First-principles data

Mn1 Se4 Ta2 in C2/m, up-up-down spin configuration
functional: DFT-r2SCAN
total magnetic moment per atom: 0.23 μB per atom

Pt2 Ta5 V1 in P-4m2
functional: DFT-r2SCAN
total magnetic moment per atom: 0.12 μB per atom

Mn1 Pt15 in Pm-3m
functional: PBEsol+SOC
total magnetic moment per atom: 0.23 μB per atom

half-Heusler ErNiBi
functional: HSEsol
total magnetic moment per atom: 1.00 μB per atom

Cu1 Gd1 S1 Te1 in R-3m, +0.5% [0001] uniaxial strain
functional: DFT-HSE06
total magnetic moment per atom: 1.75 μB per atom

Co1 Fe3 Pt4 in C2/m
functional: DFT-PBEsol
total magnetic moment per atom: 1.49 μB per atom

Ga1 Mn5 in Cmmm, +1% biaxial strain in (001), no Poisson relaxation
functional: DFT-PBEsol
total magnetic moment per atom: 0.58 μB per atom

H4CrO2Cl2 in C2/m, spins 120° spiral
functional: DFT-HSE06
total magnetic moment per atom: 0.00 μB per atom

Fe2PtPd in Pmmm
functional: WC
total magnetic moment per atom: 1.61 μB per atom

Fe1 Ge1 Mn1 in Pmmn, under 8 GPa pressure
functional: LDA (VWN)
total magnetic moment per atom: 1.56 μB per atom

Al2 Co1 Fe1 in P4/mmm
functional: WC
total magnetic moment per atom: 0.09 μB per atom

TiV2NbO8 in P2/m
functional: DFT-r2SCAN
total magnetic moment per atom: 0.25 μB per atom

Cr2Ru3Sn in P4/mmm
functional: DFT-r2SCAN
total magnetic moment per atom: 0.66 μB per atom

In1 Mn4 Ni1 Se8 in F-43m
functional: HSE12
remark: doubtful
total magnetic moment per atom: 1.07 μB per atom

Ca2 Mn1 O3 in Immm, +1.2% [010] uniaxial strain
functional: DFT (LDA)
total magnetic moment per atom: 0.00 μB per atom

Co8 Pt1 in I4/mmm, +0.5% [110] uniaxial strain
functional: DFT-r2SCAN
total magnetic moment per atom: 1.67 μB per atom